Computed values

At the DFT (r2SCAN) level, a (100)-oriented film of LaScTe (about 9 Å thick (on the ordered crystal's own axes), with W for the outermost Sc) shows a density of states N(E) averaged over approximately EF ± 0.2 eV of 0.574 states/eV per atom. At the DFT-PBE level, a sheet of Ta3Te2S4 shows a work function Φ of 4.6 eV. According to DFT (LDA), Bi_Sn in orthorhombic ordered Sn₀.₅Ge₀.₅Te in Pmn2₁ (12.5% Bi) has a density of states N(E) averaged over approximately EF ± 0.4 eV of 0.145 states/eV per atom. At the HSE06@PBE level, a 2D sheet of molybdenum(VI) oxide-II in P2₁/m (2 layers) shows an E_vac − E_CBM of 6.3 eV. As measured, MoO3 (Pnma) has an electron affinity of 6.4 eV. At the MS2 level, monoclinic ordered ZrSi₀.₅Ge₀.₅ in P2₁/m shows a density of states N(E) averaged over approximately EF ± 0.4 eV of 0.303 states/eV per atom. At the DFT (r2SCAN) level, the (010) surface of PdSe2 in Pa-3 (9.5 Å film) shows a surface energy σ of 0.3 J m⁻². According to HSEsol, the (11-20) surface of CuPt-ordered Ga2PAs in R3m (7.8 Å film) has a computed minimum direct band gap of 2.279 eV. In experiments on GaP0.5As0.5 (alloy, F-43m), the smallest direct gap is 2.04 eV (polycrystal, 1e+17 carriers per cm³, 300 K, electroreflectance). At the DFT (LDA) level, cubic Ta₁₂GaGe₃ in Fm3̄ (remark: doubtful: it includes the strain energy of another functional's geometry) shows an enthalpy of mixing ΔH_mix from the Pm3̄n end members Ta₃Ge and Ta₃Ga of 1.992 meV per atom. According to r2SCAN+rVV10, monoclinic ordered Hf₀.₅Zr₀.₅Sn₂S₄Se₂ in Cm (remark: doubtful: it includes the strain energy of another functional's geometry) has a formation energy per atom of -0.9 eV atom⁻¹. According to DFT-PBE, the (010) surface of YSc4N5 in Immm (9.2 Å film) has a mean nearest-neighbour (NN) spacing of 2.220 Å, a distance between the top and bottom atomic planes of the slab of 7.131 Å and a shortest interatomic distance of 2.172 Å. At the WC level, HfTiH4 in R-3m shows a density of states N(E) averaged over approximately EF ± 0.4 eV of 0.389 states/eV per atom. According to DFT (r2SCAN), monoclinic ordered W₀.₅Mo₀.₅Si₂ (010) in P2₁/m (9.1 Å film) has a density of states N(E) averaged over approximately EF ± 0.2 eV of 0.419 states/eV per atom. According to HSE06@PBE, a 2D sheet of monoclinic ordered In₀.₇₅Ga₀.₂₅Se in Cm (1 layer) (remark: doubtful) has an E_vac − E_VBM of 6.3 eV. At the PET-OMat-S+D3(BJ) (machine-learned potential) level, monoclinic In₃AlGaN₂As₃ (010) in Cm (5.8 Å film) shows a surface energy σ of 0.8 J m⁻². According to DFT-PBEsol, tetragonal Li₂ClF (110) in P4/mmm (4.8 Å film) (remark: doubtful: it includes the strain energy of another functional's geometry) has a surface energy σ of 0.0 J m⁻². At the DFT-PBEsol level, rhombohedral ordered Mg₀.₄Cd₀.₂Zn₀.₄S (112̄0) in R3m (3.9 Å film) shows a surface energy σ of 0.4 J m⁻².